Within r²SCAN+rVV10, HfIr2 (I41/amd) is found to have a calculated density of 19.72 g/cm^3, an energy relative to the most stable decomposition products of -9 meV atom⁻¹, a cohesive energy (E_coh) of 8.21 eV atom⁻¹ and a total DOS at the Fermi energy of 0.54 per eV per atom. hexagonal Fe6Ge2Si (P-62m) was studied in r²SCAN, where its largest local moment equals 2.64 Bohr magnetons, its saturation magnetic polarisation Js equals 1.40 T, its magnitude of the spin polarization at the Fermi level equals 52 % and its magnetic energy difference ΔE = E_other − EFM (lowest-energy other order) equals 50 meV per magnetic atom. monoclinic CuHf3Si3 (C2/m) was studied in r²SCAN, where its calculated energy gap equals 0.0 eV. Within r²SCAN, monoclinic Zn2CdTe3 (Cc) (gap: own, wavelength: 589, thickness: 500) is found to have a calculated energy of the absorption threshold above the fundamental gap of 0.04 eV, a calculated EP at the smallest direct gap of 13.98 eV, a n at 589 nm of 3.11 and a birefringence (λ = 589 nm) of 0.013. orthorhombic GaMn3V2 (Cmmm) was studied in r²SCAN, for the best-conducting or the mean polarisation (remark: above a zero of ε1 at 0.87 eV that is too damped to count), where its lowest plasmon energy ħω_p (highest-conductivity or averaged polarization) equals 15.82 eV. NaCu3S3 (R-3m) (no spin) was studied in r²SCAN, where its atomic volume equals 19 Å3/atom. Within r²SCAN, tetragonal Ga4Au4Ba (I4/m) is found to have a resistivity ρ at 300 K of 38 μΩ-cm. monoclinic Zn2Cd2Te3Se (C2) was studied in HSEsol, where its net magnetization equals 0.0 Bohr magnetons per atom. monoclinic WMnO4 (P2/c) was studied in r²SCAN+U, where its net magnetization equals 0.0 Bohr magnetons per atom. Within r²SCAN, rhombohedral Th3La5Sb8 (R-3m) is found to have a resistivity ρ at 300 K of 23 μΩ-cm. Within r²SCAN+rVV10, monoclinic PbOHBr (C2/m) is found to have a shear modulus μ of 15 GPa and an elastic modulus of 39 GPa. Within optB86b-vdW, Hf2Si (I4/mcm) is found to have an E_f of -0.7 eV atom⁻¹. Experimentally, Hf2Si (I4/mcm) has a formation enthalpy of -190 kJ/mol (298 K). Within r²SCAN, perovskite ScYO3 is found to have a calculated density of 4.93 g/cm^3, an energy relative to the most stable decomposition products of 15 meV atom⁻¹ and a cohesive energy (E_coh) of 7.19 eV atom⁻¹. When it is measured, the density is 4.931 g/cm³ (perovskite, from unit-cell volume). Within r²SCANh, monoclinic Ti4Rb2O9 (C2/m) is found to have an atomic volume of 14 Å3/atom. The (112) surface of Ta5Mn3 (P4/mmm) (no spin) was studied in r²SCAN, where its surface energy σ equals 3.2 J m-2. Within r²SCAN, orthorhombic ZnMg4Ca (211) (Pmma) is found to have a vacuum work function of 3.6 eV. Within Meep, on r²SCAN, Fe5Co4Ge (R-3m) is found to have a wire-grid polarizer extinction ratio at 365 nm of 31.5 dB and a wire-grid transmittance T at λ = 365 nm of 67 %. Within anisotropic Eliashberg theory in r²SCAN, Ti3N2 (R-3c) is found to have a r2SCAN superconducting critical temperature from the anisotropic Eliashberg equations with any spin–orbit coupling (SOC) correction applied of 0.3 K. rhombohedral Ge3Te4 (R-3m) was studied in r²SCAN+rVV10, where its r2SCAN BTE mean free path Λ50 at 50% thermal conductivity accumulation at 300 K equals 10.6 nm and its 4-phonon to total scattering rate ratio for heat-carrying modes (phonon BTE, r2SCAN, 300 K) equals 9.6 %. Within r²SCAN+rVV10, tetragonal SnZn2Se4 (I-42m) is found to have an E_f of -0.6 eV atom⁻¹. Within HSE06, FeTiO3 (P-1) (remark: with a line 93% as strong at 528 cm⁻¹) is found to have a position of the strongest IR peak (HSE06) of 277 cm⁻¹. Within r²SCAN+rVV10, tetragonal ordered Mg0.75Zn0.25Te (102) (I-42m) is found to have an ionization potential of 5.9 eV. Within r²SCAN, orthorhombic MoWZr (121) (Imma) is found to have a surface energy σ of 2.9 J m-2. Within HSE06, hexagonal W5N6 (P63/mcm) is found to have a calculated density of 14.57 g/cm^3 and an energy relative to the most stable decomposition products of 166 meV atom⁻¹.